First-principles data

| compound | space group | case | functional | remark | result | experiment |
|---|---|---|---|---|---|---|
| perovskite-type BaTiO₃ with 2 Nd and 1 vacancy, both on the Ba sublattice, per 8 formula units | - | stress-free P4mm structure, most stable ordering found, pseudocubic frame with a ≤ b ≤ c | GGA-PBEsol | not checked against measurements | a 3.910 Å; unit-cell edge length b 3.910 Å; lattice parameter c 3.998 Å; V/Z 61.11 Å3; ⟨B–X–B⟩ angle (B = octahedral cation, X = bridging anion) 169.4 ° | - |
| layered hexagonal AlN co-doped with 16.7 cat% Ga and 16.7 cat% Y, held flat | - | relaxed lattice parameters and positions (zero stress), one Al₃₂Ga₈Y₈N₄₈ SQS, no configurational averaging | r²SCAN | not checked against measurements | lattice constant a 3.412 Å; lattice constant c 4.440 Å | - |
| polar orthorhombic (Pca21) ZrO2 with Ba on 6.25% of the cation sites and Nb on 12.5% of the cation sites | - | stress-free, one quasi-random Zr26Nb4Ba2O64 cell | GGA-PBEsol | not checked against measurements | lattice constant a 5.291 Å; cell parameter b 5.089 Å; lattice constant c 5.093 Å | - |
| (Al_Mg)_1(N_O)_1 in rock-salt MgO, 16-f.u. cell | - | stress-free I4mm structure, most stable ordering found, pseudocubic frame with a ≤ b ≤ c | GGA-PBEsol | not checked against measurements | a 4.204 Å; unit-cell edge length b 4.208 Å; lattice parameter c 4.208 Å; V/Z 18.61 Å3 | - |
| beryllium and silicon co-doped zinc blende AlN, 25 at.% Be and 25 at.% Si on the cation sublattice | - | relaxed lattice parameters and positions (zero stress), one Al₂₄Be₁₂Si₁₂N₄₈ SQS, no configurational averaging | r²SCAN | not checked against measurements | lattice constant a 4.229 Å | - |
| magnesium and germanium co-doped zinc blende GaN, 25 at.% Mg and 25 at.% Ge on the cation sublattice | - | relaxed lattice parameters and positions (zero stress), one Ga₂₄Mg₁₂Ge₁₂N₄₈ SQS, no configurational averaging | r²SCAN+rVV10 | not checked against measurements | lattice constant a 4.521 Å | - |
| Pb-alloyed BaTiO₃ perovskite with 2 Pb on the Ba sublattice per 8 formula units | - | unstressed Cm phase, single quasi-random configuration, pseudocubic frame with a ≤ b ≤ c | r²SCAN+rVV10 | not checked against measurements | a 3.962 Å; unit-cell edge length b 3.962 Å; lattice parameter c 4.057 Å; V/Z 63.69 Å3; ⟨B–X–B⟩ angle (B = octahedral cation, X = bridging anion) 171.6 °; maximum lattice angle deviation from 90° 0.2 ° | - |
| Ce-alloyed CaTiO₃ perovskite with 1 Ce on the Ti sublattice per 8 formula units | - | zero stress, P1, pseudocubic a ≤ b ≤ c | GGA-PBEsol | not checked against measurements | a 3.852 Å; unit-cell edge length b 3.857 Å; lattice parameter c 3.880 Å; V/Z 57.63 Å3; ⟨B–X–B⟩ angle (B = octahedral cation, X = bridging anion) 150.1 °; maximum lattice angle deviation from 90° 1.3 ° | - |
| iron-doped GaN, rocksalt phase, doping level 8.33% of cation sites | - | relaxed lattice parameters and positions (zero stress), one Ga₄₄Fe₄N₄₈ SQS, no configurational averaging | r²SCAN | not checked against measurements; an electronic state is unsure | lattice constant a 4.224 Å | - |
| BaTiO₃ (perovskite) | - | commensurate (001) film on LaNiO₃, space group P4mm, indexed on the pseudocubic cell with a ≤ b | r²SCAN+rVV10 | not checked against measurements | a 3.806 Å; unit-cell edge length b 3.806 Å; lattice parameter c 4.429 Å; V/Z 64.15 Å3; ⟨B–X–B⟩ angle (B = octahedral cation, X = bridging anion) 168.0 ° | - |
| HfO₂ (polar orthorhombic Pca2₁) doped with Lu on 6.25% of the cation sublattice and charge-balanced by vacancies on 1.56% of O sites | - | (001) thin film under +2% biaxial strain, one quasirandom Hf₃₀Lu₂O₆₃ supercell | r²SCAN | not checked against measurements | lattice constant a 5.360 Å; cell parameter b 5.141 Å; lattice constant c 5.028 Å | - |
| zinc blende AlN with Ca on 25% of the cation sites and Sn on 25% of the cation sites | - | stress-free, one quasi-random Al24Ca12Sn12N48 cell | GGA-PBEsol | not checked against measurements | lattice constant a 4.722 Å | - |
| rhombohedral gallia (Ga₂O₃) | R3̄c, #167 | structure type: corundum | GGA-PBEsol | - | a 5.007 Å; lattice parameter c 13.461 Å | a = 4.979, c = 13.429 Å (α (corundum type), 297 K, X-ray diffraction) |
| Be/Ti co-doped rocksalt AlN with 12.5% Be and 12.5% Ti on the cation sites | - | relaxed lattice parameters and positions (zero stress), one Al₃₆Be₆Ti₆N₄₈ SQS, no configurational averaging | GGA-PBEsol | not checked against measurements | lattice constant a 4.057 Å | - |
| (111)-oriented CaTiO₃/CaZrO₃ perovskite superlattice | - | stress-free P21/c phase, 1/1 cation-plane repeat, referred to the pseudocubic cell with a ≤ b ≤ c | GGA-PBEsol | not checked against measurements | a 3.892 Å; unit-cell edge length b 3.904 Å; lattice parameter c 3.904 Å; V/Z 59.30 Å3; ⟨B–X–B⟩ angle (B = octahedral cation, X = bridging anion) 149.0 °; maximum lattice angle deviation from 90° 1.6 ° | - |
| wurtzite GaN co-doped with Be (4.17% of cation sites) and Ge (4.17% of cation sites) | - | relaxed lattice parameters and positions (zero stress), one Ga₄₄Be₂Ge₂N₄₈ SQS, no configurational averaging | DFT-LDA | not checked against measurements | lattice constant a 3.137 Å; lattice constant c 5.115 Å | - |